Calculated properties

When Sr3PbO4 (Pm-3m) is calculated with r2SCAN+rVV10, the calculated density is 6.50 g/cm³, the formation energy ΔEcp relative to the most competing phases is 22 meV/atom and the E_coh is 5.12 eV/atom.
We ran r²SCAN on BaHAsO3 (P21/m) and found that its calculated density is 4.82 g/cm³, its formation energy ΔEcp relative to the most competing phases is 57 meV/atom and its E_coh is 4.59 eV/atom.
When CsNbOF4 (P4) is calculated with r2SCAN+rVV10, the calculated density is 4.03 g/cm³, the formation energy ΔEcp relative to the most competing phases is 8 meV/atom and the E_coh is 5.32 eV/atom.
When Li2MgSi (F-43m) is calculated with r²SCAN, the calculated density is 1.71 g/cm³, the formation energy ΔEcp relative to the most competing phases is 18 meV/atom and the E_coh is 2.65 eV/atom.